DFT results

Q: What does HSE06@PBE give for SnSi₄Ge₅ [Cm]?
A: The computed smallest direct gap is 1.075 eV.

Q: What does LDA give for Ga₂PBr [P6̄m2]?
A: The computed smallest direct gap is 0.702 eV.

Q: What does HSE06@PBE give for InAl₂PAs₂ [Imm2] (+1.2% biaxial strain parallel to (010))?
A: The computed smallest direct gap is 1.863 eV.

Q: What does LDA give for Sn₃N₄ [I4̄3d]?
A: The computed smallest direct gap is 0.205 eV.
Measurements on Sn3N4 (γ, spinel, Fd-3m) find a band gap of 1.55 eV.